Calculated properties

According to HSE06+D3(BJ), triclinic C9H9ClN2O2 (No. 2) (+2.4% biaxial strain in the (001) plane, other dimensions held) (remark: doubtful: the cell isn't fully relaxed) has a calculated band gap of 3.5 eV. According to HSE, trigonal PtSe2Te2W (No. 164) has a calculated band gap of 0.0 eV. At the HSE06+D3(BJ) level, monoclinic C20H8N2S4 (No. 4) (at 6 GPa) shows a calculated band gap of 2.0 eV. At the HSE level, rhombohedral Ba-Ni compound BaNi3 (No. 166) shows a calculated band gap of 0.0 eV. At the DFT-LDA level, MgGeZnSe3 (P3m1) shows a calculated band gap of 0.0 eV. At the HSE level, monoclinic Cl7FGe2Hf (No. 8) shows a calculated band gap of 3.9 eV. At the revTPSS level, an atomically thin sheet of indium monotelluride (on the lattice of InSe) shows a calculated band gap of 1.2 eV. At the GGA-PBEsol level, tetragonal Ag5F4I (No. 87) (+1.5% biaxial strain in the (001) plane) (remark: doubtful: the gap is so narrow that the bands may be crossed or inverted) shows a calculated band gap of 0.1 eV.